DFT results

Q: What does HSE give for rosiaite-type calcium metaantimonate?
A: The calculated least direct gap is 5.25 eV, the density is 5.23 g/cm³ and the energy above competing phases is -98 meV/atom.

Task: estimate the HSE result for triclinic MoO₃·2H₂O (space group P1).
Answer: calculated least direct gap 4.52 eV